Computed values

amorphous InGaO_x (In/Ga = 3/1), In atom (bonded to 6 O at 2.11 to 2.32 Å), melt-quench model no. 4, without defects
functional: DFT-r2SCAN
remark: such values missed their lab check, which had only other elements; a learned potential made the glass
quadrupole coupling constant C_Q of ¹¹⁵In: 114 MHz
η (EFG): 0.10

a-InGaZnO4 cooled at a rate of 270 × 10¹² K/s, In atom (bonded to 5 O; to 6 O without the defect; 2.64 Å from the defect) at an O vacancy (charge +2; the missing O was bonded to 2 In and 1 Zn; nearest metals Zn at 2.0 Å, In at 2.0 Å, In at 2.6 Å, Ga at 3.1 Å and Ga at 3.2 Å)
functional: DFT-r2SCAN
remark: such values missed their lab check, which had only other elements; a learned potential made the glass
quadrupole coupling constant C_Q of ¹¹⁵In: 175 MHz
η (EFG): 0.75

amorphous In-Ga-Zn oxide (In:Ga:Zn = 10:1:1), In atom (bonded to 5 O; 3.42 Å from the defect) at an O vacancy holding one H (charge +1; as H on metal; the missing O was bonded to 4 In; nearest metals In at 2.2 Å, In at 2.2 Å, In at 2.5 Å, In at 3.1 Å and Zn at 3.4 Å)
functional: LAK on r²SCAN geometries
remark: such values missed their lab check, which had only other elements; a learned potential made the glass
quadrupole coupling constant C_Q of ¹¹⁵In: 396 MHz

amorphous In-Zn oxide (In:Zn = 2:1), In atom (bonded to 4 O; 2.91 Å from the defect) at interstitial H (charge +1; as a hydroxyl; nearest metals Zn at 2.3 Å, In at 2.6 Å, In at 2.6 Å, Zn at 2.6 Å and In at 2.9 Å)
functional: HSE06 on r²SCAN geometries
remark: such values missed their lab check, which had only other elements; a learned potential made the glass
quadrupole coupling constant C_Q of ¹¹⁵In: -201 MHz

amorphous indium gallium zinc oxide with an atomic ratio of In:Ga:Zn = 2:1:1, In atom (bonded to 6 O at 2.11 to 2.43 Å), melt-quench model no. 7, without defects
functional: LAK on r²SCAN geometries
remark: such values missed their lab check, which had only other elements; a learned potential made the glass
quadrupole coupling constant C_Q of ¹¹⁵In: -137 MHz

amorphous indium gallium zinc oxide with an atomic ratio of In:Ga:Zn = 3:1:1, In atom (bonded to 5 O; 3.71 Å from the defect) at an O vacancy holding one H (charge -1; as H on metal; the missing O was bonded to 2 In and 1 Zn; nearest metals Ga at 1.1 Å, Zn at 1.8 Å, Zn at 2.0 Å, In at 3.3 Å and Zn at 3.4 Å)
functional: DFT-r2SCAN
remark: such values missed their lab check, which had only other elements; a learned potential made the glass; it may ionize in a larger cell; metals trap two of the electrons, and in HSE06 such forms are almost never as stable as charge +1
quadrupole coupling constant C_Q of ¹¹⁵In: -338 MHz
η (EFG): 0.25

amorphous In-Ga-Zn oxide (In:Ga:Zn = 4:2:3), In atom (bonded to 6 O at 2.13 to 2.28 Å), defect-free, quenched sample 4
functional: DFT-r2SCAN
remark: such values missed their lab check, which had only other elements; a learned potential made the glass
quadrupole coupling constant C_Q of ¹¹⁵In: -130 MHz
η (EFG): 0.43

In2O3 (amorphous), In atom (bonded to 5 O; 3.79 Å from the defect) at interstitial H (charge -1; as a hydroxyl; nearest metals In at 2.6 Å, In at 2.7 Å, In at 3.0 Å, In at 3.1 Å and In at 3.2 Å)
functional: HSE06 on r²SCAN geometries
remark: such values missed their lab check, which had only other elements; a learned potential made the glass; it may ionize in a larger cell; metals trap two of the electrons, and in HSE06 such forms are almost never as stable as charge +1; includes a lasting rearrangement of the glass
quadrupole coupling constant C_Q of ¹¹⁵In: 216 MHz

amorphous indium gallium zinc oxide with an atomic ratio of In:Ga:Zn = 1:1:2, In atom (with a share of the trapped electrons; neighbours O at 2.15, 2.16 and 2.24 Å; nearest metal In at 2.87 Å; 3.95 Å from the defect) at interstitial H (charge -1; as a hydroxyl; nearest metals Zn at 2.5 Å, Zn at 2.6 Å, Ga at 2.9 Å, In at 3.4 Å and Ga at 3.5 Å)
functional: HSE06 on r²SCAN geometries
remark: such values missed their lab check, which had only other elements; a learned potential made the glass; metals trap two of the electrons, and in HSE06 such forms are almost never as stable as charge +1; the sign means little, as η is near 1
quadrupole coupling constant C_Q of ¹¹⁵In: -303 MHz
η (EFG): 0.90

amorphous indium gallium zinc oxide with an atomic ratio of In:Ga:Zn = 4:1:1, In atom (bonded to 6 O at 2.11 to 2.42 Å), melt-quench model no. 4, without defects
functional: LAK on r²SCAN geometries
remark: such values missed their lab check, which had only other elements; a learned potential made the glass
quadrupole coupling constant C_Q of ¹¹⁵In: -98 MHz